hybrid DFT (HSE06) predicts that Cs$_{2}$NaSbF$_{6}$ (P4/nmm, No. 129) has a calculated band-gap energy of 6.09 eV.